Calculated properties

Formula; Case; Method; Remark; Result
amorphous In-Ga-Zn-O (In:Ga:Zn = 1:1:2); Ga atom (bonded to 4 O at 1.83 to 1.88 Å), defect-free, quenched sample 5; DFT-r2SCAN; "such values missed their lab check; a learned potential made the glass"; "NQCC C_Q for Ga-71 -9.4 MHz; electric field gradient asymmetry parameter 0.61"
the gas-phase dissociation SnCl2(OMe2) → SnCl2 + Me2O; -; B2GP-PLYP-D3(BJ)//ωB97X-D3(BJ); not checked against measurements; 0 K bond dissociation energy 0.78 eV
otherwise hydrogen-terminated 4H-SiC(11-20) surface; "band of the rock of SiH3 bonded to C (mixed with the motion of the slab's own bonds; the higher in wavenumber of 2 such; one mode per cell) at the reacting site after the step SiH4(g) → SiH3* + H* (at two bonded surface atoms (bare Si and bare C)), 1.1 nm² cell"; rev-vdW-DF2; "not checked against measurements; the product may have lower forms"; per-cell infrared absorption intensity for light polarized normal to the surface 0.0 km/mol
amorphous In-Zn mixed oxide with a molar In-to-Zn ratio of 5:1; "Zn atom (neighbours O at 1.93, 1.94, 2.02 and 2.04 Å; nearest metal In at 3.08 Å), defect-free, quenched sample 1"; DFT-r2SCAN; "not checked against measurements; a learned potential made the glass"; Zn 1s binding energy shift in the initial-state approximation, relative to the Zn mean in the pristine film 0.18 eV
gas-phase dissociative electron attachment e⁻ + BuPO3H2 → CH2CH2P(O)(OH)2 + C2H5⁻; parent molecule: butylphosphonic acid; PBE0-D3(BJ)//ωB97X-D3(BJ); not checked against measurements; thermodynamic threshold energy at 0 K 3.99 eV
β-Si3N4; V(Si), charge -4, atom: Si with 4 N at 1.58 to 1.81 Å, part of the defect; DFT-r2SCAN; -; "Si Bader charge q (ground state) 3.07 e; change in Si Bader charge relative to the perfect crystal -0.01 e"
oxidation of the Ge–S bond in the GeS2 cluster model GeH2(OH)-SGeH3 by H2O2 in aqueous solution; 3 further explicit waters, etchant at 1 mol/L, multistep oxidation; PBE0-D3(BJ)/SMD//B3LYP-D4; "this method missed its lab check; leaves out a competing branch in which the oxidant splits; B3LYP-D4 and ωB97M-V disagree, so the saddle may be misplaced"; "activation free energy at 25 °C (largest rise from the reactants or any earlier minimum) 135.2 kJ/mol; log10 of the pseudo-first-order Eyring rate constant per bond in s⁻¹ at 25 °C and 1 mol/L etchant -10.9"
gas-phase dissociation Te(SiMe3)Cl⁻ → Te(SiMe3) + Cl⁻; -; ωB97M-V//ωB97X-D3(BJ); not checked against measurements; ΔE of dissociation at 0 K 0.74 eV